DFT results

[HSE06] BeO5Pt2 (space group Cmcm): calculated least direct gap = 3.24 eV, density = 9.34 g/cm³, energy above competing phases = 129 meV/atom
[r2SCANh] Ba2F9NTi2 (space group P-1): calculated least direct gap = 4.36 eV, calculated band gap with spin-orbit coupling = 4.36 eV, density = 4.52 g/cm³, energy above competing phases = 42 meV/atom